DFT results

Formula & Space group & Theory & Result \\
\hline
PbPdLi & No. 194 & r2SCAN meta-GGA & ρλ along the worst axis 11.7 ×10⁻¹⁶ Ω m² \\
Y$_{4}$SiTe$_{2}$Se & No. 10 & r2SCAN+rVV10 & ρλ along the worst axis 36.1 ×10⁻¹⁶ Ω m² \\
Pt$_{6}$Sc$_{5}$Y & No. 65 & r2SCAN meta-GGA & ρλ along the worst axis 9.52 ×10⁻¹⁶ Ω m² \\
Au$_{4}$Ca$_{3}$Ba & No. 123 & r2SCAN meta-GGA & ρλ along the worst axis 13.4 ×10⁻¹⁶ Ω m² \\
PdRuSr$_{2}$N & No. 123 & r2SCAN meta-GGA & ρλ along the worst axis 19.7 ×10⁻¹⁶ Ω m² \\
La$_{8}$N$_{5}$ & No. 12 & r2SCAN meta-GGA & ρλ along the worst axis 49.8 ×10⁻¹⁶ Ω m² \\
SnPd$_{7}$Ge$_{2}$ & No. 139 & r2SCAN meta-GGA & ρλ along the worst axis 15.5 ×10⁻¹⁶ Ω m² \\
Sn$_{2}$CaSrP$_{2}$ & No. 99 & r2SCAN+rVV10 & ρλ along the worst axis 76.8 ×10⁻¹⁶ Ω m² \\
InHo$_{2}$Ge$_{2}$ & No. 127 & r2SCAN meta-GGA & ρλ along the worst axis 21.5 ×10⁻¹⁶ Ω m² \\
thallium(I) selenide & No. 164 & r2SCAN+rVV10 & ρλ along the worst axis 567 ×10⁻¹⁶ Ω m² \\
Al$_{2}$Cu$_{4}$Ba & No. 140 & r2SCAN meta-GGA & ρλ along the worst axis 18.6 ×10⁻¹⁶ Ω m² \\
NiMn$_{4}$Zr$_{5}$ & No. 123 & r2SCAN meta-GGA & ρλ along the worst axis 52.6 ×10⁻¹⁶ Ω m²; spin polarisation of the current -4 % \\
Rb3ZnSn4 & Pmmn & r2SCAN meta-GGA & ρλ along the worst axis 397 ×10⁻¹⁶ Ω m² \\
IrMgCa & No. 189 & r2SCAN meta-GGA & ρλ along the worst axis 23.7 ×10⁻¹⁶ Ω m² \\
Sc$_{4}$Se$_{3}$S$_{2}$ & No. 12 & r2SCAN meta-GGA & ρλ along the worst axis 26.6 ×10⁻¹⁶ Ω m² \\
Sc4Co3Zn & P4/mmm & r2SCAN meta-GGA & ρλ along the worst axis 13.0 ×10⁻¹⁶ Ω m²; spin polarisation of the current 71 % \\
Ga$_{2}$In$_{2}$Ag$_{5}$ & No. 12 & r2SCAN meta-GGA & ρλ along the worst axis 14.5 ×10⁻¹⁶ Ω m² \\
Rh$_{3}$MnSr$_{2}$Ge$_{4}$ & No. 115 & r2SCAN meta-GGA & ρλ along the worst axis 41.2 ×10⁻¹⁶ Ω m²; spin polarisation of the current -3 % \\
Ta2Ge & Pnma & r2SCAN meta-GGA & ρλ along the worst axis 32.4 ×10⁻¹⁶ Ω m² \\
MgAu4Bi5 & C2/m & r2SCAN+rVV10 & ρλ along the worst axis 37.1 ×10⁻¹⁶ Ω m² \\
Al$_{4}$GaAg$_{3}$Sr$_{2}$ & No. 115 & r2SCAN meta-GGA & ρλ along the worst axis 24.8 ×10⁻¹⁶ Ω m² \\
SnPtCa$_{2}$ & No. 11 & r2SCAN meta-GGA & ρλ along the worst axis 158 ×10⁻¹⁶ Ω m² \\
Sn$_{3}$Ca$_{7}$N$_{2}$ & No. 65 & r2SCAN meta-GGA & ρλ along the worst axis 684 ×10⁻¹⁶ Ω m² \\
CoSc$_{3}$Si$_{3}$ & No. 12 & r2SCAN meta-GGA & ρλ along the worst axis 73.8 ×10⁻¹⁶ Ω m² \\